{"formula": "normal spinel Al₂MgO₄", "case": "silicon replacing oxygen", "xc": "r2SCAN meta-GGA", "remark": "the spin is unsure", "unpaired electrons (charge -2)": 0.0}
{"formula": "reaction Ni(EtCp)* → Ni* + (EtCp)* on Al-terminated NiAl(100)", "xc": "harmonic transition-state theory on r2SCAN+rVV10//rev-vdW-DF2", "remark": "the same calculation in rev-vdW-DF2 missed its lab check on barriers", "log10 of the forward rate constant in s⁻¹ (200 °C)": -5.6, "log10 of the forward rate constant in s⁻¹ (300 °C)": -2.5, "log10 of the forward rate constant in s⁻¹ (400 °C)": -0.4, "log10 of the backward rate constant in s⁻¹ (300 °C, per site at unit coverages)": -0.1}
{"formula": "reconstructed hydroxylated tetragonal SrTiO₃(001), SrO-terminated, with OH bridging two Sr and lattice OH, after adsorbing 1.7 HCl per nm²", "case": "cell area 1.21 nm²", "xc": "r2SCAN+rVV10", "remark": "a rebuilt layer, which a real surface needn't reach; from a provisional projection", "mean Cl-Sr ICOHP (added Cl bonded to 2 Sr) [eV]": -0.91, "mean Cl-Sr bond order ICOBI (added Cl bonded to 2 Sr)": 0.14}
{"formula": "one Cl atom on free-standing graphene with a divacancy whose 4 rim atoms each carry one H", "xc": "r2SCAN+rVV10", "remark": "barely checked against measurements", "binding energy (at its deepest site, against the free atom, positive if bound) [eV]": 1.35, "energy relative to ½ Cl2 (at its deepest site) [eV]": -0.06, "energy relative to an adatom on the pristine sheet (at its deepest site) [eV]": -0.47}
{"formula": "glassy TiO₂", "case": "one N2 molecule, lowest-energy interstitial site of one cell, centre 2.07 Å from the nearest pristine host atom, shortest contact with the host N···Ti 2.43 Å", "xc": "r2SCAN+rVV10", "remark": "not checked against measurements; a learned potential made the glass", "solution energy (from the free gas, negative if bound) [eV]": 1.17, "zero-point correction to the solution energy [eV]": 0.07}
{"formula": "dimer-reconstructed Ge(100)-(2×1) surface with each dimer atom capped by one H", "case": "etch step H(g) → H (on its neighbour Ge), with the surface's Ge-Ge parted (the first reaction of H• near the Ge-Ge back bond of (*Ge)2(*GeH)GeH), cell area 1.28 nm²", "xc": "r2SCAN+rVV10", "zero-point correction to the reaction energy (from the separated reactants to the product) [eV]": 0.18}
{"formula": "Ho-doped polar orthorhombic HfO₂ (Pca2₁) with Ho on 12.5% of cation sites and charge-compensating vacancies on 3.12% of O sites", "case": "mechanically free, single SQS configuration Hf₂₈Ho₄O₆₂, uniform polarization flip, spacer layers turn polar and polar layers turn into spacers", "xc": "DFT (PBEsol)", "remark": "the same calculation in r2SCAN+rVV10 missed its lab check; real films switch at far lower fields", "intrinsic coercive field from the path's steepest slope (forward) [MV/cm]": 8.9, "intrinsic coercive field from the path's steepest slope (backward) [MV/cm]": 3.2}
{"formula": "AlFe", "sg": "Pm3̄m, No. 221", "case": "under uniaxial tension along [111], all other stress components relaxed", "xc": "r2SCAN meta-GGA", "remark": "a lower, probably false magnetic state was set aside; run without spin, though a magnetic state lies lower at the highest stress; past the first instability in r2SCAN", "transverse strain (perpendicular to the load and to [1-10], at 32.5% tensile strain) [%]": -6.1}
{"formula": "non-crystalline In₂O₃", "case": "O atom (bonded to 4 In; 2.94 Å from the defect) at interstitial H (charge +1; as a hydroxyl; nearest metals In at 2.5 Å, In at 2.6 Å, In at 2.6 Å, In at 3.0 Å and In at 3.4 Å)", "xc": "HSE06 on r2SCAN geometries", "remark": "such values missed their lab check; a learned potential made the glass", "quadrupole coupling C_Q of ¹⁷O [MHz]": -2.20}
{"formula": "V_O–H complex near the o-HfO₂(100)/a-SiO₂ interface", "case": "0.7 Å from interface 1, on the orthorhombic HfO₂ side", "xc": "TASK", "remark": "one site in one model; a metastable level in HSE06; the passivant doesn't stay bonded at the defect; the defect moves or rebonds away from this site; its depth differs with its charge; the same calculation in HSE06 missed its lab check", "transition level above valence band of orthorhombic HfO2 (+3/+2) [eV]": 5.77}
{"formula": "free pair of neutral lutetium and tantalum atoms", "case": "pair energy minus the sum of the isolated-atom energies, lowest state found", "xc": "scalar-relativistic ωB97M-V", "remark": "not checked against measurements", "interaction energy (0.4 Å apart) [eV]": 9855.0, "interaction energy (0.45 Å apart) [eV]": 6843.6, "interaction energy (0.5 Å apart) [eV]": 4836.5, "interaction energy (0.6 Å apart) [eV]": 2475.7, "interaction energy (0.7 Å apart) [eV]": 1320.5, "interaction energy (0.8 Å apart) [eV]": 744.5}
{"formula": "wet-etch step in which F⁻(aq) cleaves the B-O bond of B(OH)₂-OSi(OH)₃ (model cluster for borosilicate glass)", "case": "explicit solvation by 2 further H2O, 1 mol dm⁻³ etchant, by an associative mechanism", "xc": "ωB97M-V/SMD//B3LYP-D4", "remark": "this method missed its lab check; the change with temperature is unreliable", "Gibbs energy barrier at 80 °C (largest rise from the reactants or any minimum reached first) [kJ/mol]": 71.0, "log10 of the Eyring rate per bond in s⁻¹ (80 °C, 1 mol/L of etchant)": 2.4}
{"formula": "a-SiO₂ surface at a coverage of 4.1 OH/nm²", "case": "band of the C-C stretch of CH bonded to two C and Ru (the lower in wavenumber of 2 such; one mode per cell) at the reacting site before the step O-H* + O-Ru(C5H5)* → (O)2Ru* + CpH (earlier: RuCp2 binds at O-H and loses Cp as CpH), simulation cell of 1.5 nm²", "xc": "DFT (PBEsol)", "remark": "one small patch, and a learned potential made the glass", "mean length of the stretching bonds [Å]": 1.439}
{"formula": "beta-Ga₂O₃", "case": "calcium replacing gallium paired with beryllium replacing gallium, charge -1, spin 1/2, on the Ga site with 4 O at a mean 1.84 Å and the Ga site with 6 O at a mean 2.00 Å, about C1 symmetry, nucleus: O with 1 Be at 1.73 Å, 1 Ga at 2.06 Å and 1 Ca at 2.33 Å, with the most spin", "xc": "HSE06 hybrid DFT", "isotropic ¹⁷O hyperfine coupling a [MHz]": -47.7, "axial ¹⁷O hyperfine coupling b (A∥ = a + 2b) [MHz]": -126, "quadrupole coupling eQVzz/h of ¹⁷O [MHz]": -14.4, "field-gradient asymmetry η": 0.51, "net spin on the atom (in its Voronoi cell) [electrons]": 0.856, "net s spin on the atom (in its PAW sphere) [electrons]": 0.012}
{"formula": "substitutional H at the Si site 3.8 Å below the Co/Si-terminated CoSi₂(110) surface", "xc": "RPBE on rescaled rev-vdW-DF2 geometries", "remark": "the same calculation in rev-vdW-DF2 missed its lab check on pure metals", "substitution energy (H taken from gaseous ½ H2, Si returned to solid Si) [eV]": 1.99}
{"formula": "reactant complex of the gas-phase oxidative addition Rh(hfac)(CO) + CH3CH2I → Rh(C2H5)(hfac)I(CO)", "case": "singlet; hfac: hexafluoroacetylacetonate", "xc": "r2SCAN-D4//ωB97X-D3(BJ)", "remark": "not checked against measurements", "enthalpy at 298 K relative to the separated reactants [kJ/mol]": -142.8}